First-principles data

compound  space group  system  functional  remark  result
SrPd2ZnAl (100) surface  I-4m2, no. 119  thickness t = 6.3 Å  r2SCAN+D3(BJ)-ATM  -  average DOS within approximately ±0.2 eV of the Fermi level 0.486 states/eV per atom
PtZn3 (100) surface  I4/mmm, no. 139  thickness t = 3.8 Å  AM05  doubtful  average DOS within approximately ±0.2 eV of the Fermi level 0.383 states/eV per atom
Ti3S (110) surface  Cmcm, no. 63  thickness t = 9.4 Å  HSE06  -  average DOS within approximately ±0.2 eV of the Fermi level 0.448 states/eV per atom
Nb4AlSiC2 (11-20) surface  P-6m2, no. 187  thickness t = 7.8 Å  r2SCAN  -  average DOS within approximately ±0.2 eV of the Fermi level 0.552 states/eV per atom
Ta3Au2  I4/mmm  -  r2SCAN  -  average DOS within approximately ±0.2 eV of the Fermi level 0.573 states/eV per atom
ScFeC2 (100) surface  P4/nmm, no. 129  thickness t = 8.3 Å  r2SCAN  -  average DOS within approximately ±0.2 eV of the Fermi level 0.281 states/eV per atom; spin polarisation of the electronic states near the Fermi level 24.53 %; largest single-site spin moment (m_max) 2.850 μB
LaAg4Al2  -  (100) thin film, ≈10-Å-thick layer with the outermost Ag substituted by Au, indices in the ordered crystal's lattice basis  HSEsol  doubtful  average DOS within approximately ±0.2 eV of the Fermi level 0.399 states/eV per atom
Mg5Bi  R32, no. 155  -  PBEsol  -  average DOS within approximately ±0.2 eV of the Fermi level 0.478 states/eV per atom
CuBi  Pmma, no. 51  -  LDA  -  average DOS within approximately ±0.2 eV of the Fermi level 0.337 states/eV per atom
Ga3Bi (10-10) surface  P63/mmc, no. 194  thickness t = 5.7 Å  r2SCAN  doubtful  average DOS within approximately ±0.2 eV of the Fermi level 0.378 states/eV per atom
Hf2ZrCN2  Immm  (100) surface, 9.7 Å film  optB88-vdW  -  average DOS within approximately ±0.2 eV of the Fermi level 0.420 states/eV per atom
HfTiMoCo  F-43m  -  r2SCAN  -  average DOS within approximately ±0.2 eV of the Fermi level 0.812 states/eV per atom; mean carrier speed at the Fermi energy 3.387 10⁵ m/s
Mn2Fe5 (100) surface  P-1, no. 2  thickness t = 8.7 Å  HSE12s  -  average DOS within approximately ±0.2 eV of the Fermi level 0.282 states/eV per atom; spin polarisation of the electronic states near the Fermi level 5.22 %; largest single-site spin moment (m_max) 4.394 μB
ZrTaC2  P4/nmm, no. 129  -  PBEsol  -  average DOS within approximately ±0.2 eV of the Fermi level 0.245 states/eV per atom
VMnRuCo  F-43m  -  optB86b-vdW  -  average DOS within approximately ±0.2 eV of the Fermi level 0.642 states/eV per atom; mean carrier speed at the Fermi energy 2.550 10⁵ m/s; spin polarisation of the electronic states near the Fermi level 43.26 %; largest single-site spin moment (m_max) 3.149 μB
Au4Al (100) surface  I4/m, no. 87  thickness t = 10.8 Å  PBEsol  -  average DOS within approximately ±0.2 eV of the Fermi level 0.303 states/eV per atom